Simulation summary

Q: What does r2SCAN meta-GGA give for the barium magnesium hydride Ba₆Mg₇H₂₆ in Immm (calculated at 300 K)?
A: The lattice thermal conductivity within one 100 nm grain (a) is 3.8 W/(m K), the lattice thermal conductivity within one 100 nm grain (b) is 2.0 W/(m K) and the lattice thermal conductivity within one 100 nm grain (c) is 1.6 W/(m K).

Q: What does r2SCAN+rVV10 give for the cesium gallium selenide Cs₃GaSe₃ in P2₁/c (calculated at 300 K)?
A: The lattice thermal conductivity within one 100 nm grain (a) is 0.27 W/(m K), the lattice thermal conductivity within one 100 nm grain (b) is 0.23 W/(m K) and the lattice thermal conductivity within one 100 nm grain (c) is 0.26 W/(m K).

Task: estimate the r2SCAN meta-GGA result for Ag2Cr2GeS6 in C2/m (at 300 K).
Answer: lattice thermal conductivity within one 100 nm grain (a) 4.1 W/(m K), lattice thermal conductivity within one 100 nm grain (b) 3.6 W/(m K) and lattice thermal conductivity within one 100 nm grain (c) 2.9 W/(m K)

Q: What does r2SCAN meta-GGA give for the lanthanum yttrium vanadium oxide LaY₃V₄O₁₆ in C222 (calculated at 300 K)?
A: The lattice thermal conductivity within one 100 nm grain (a) is 5.5 W/(m K), the lattice thermal conductivity within one 100 nm grain (b) is 3.7 W/(m K) and the lattice thermal conductivity within one 100 nm grain (c) is 3.7 W/(m K).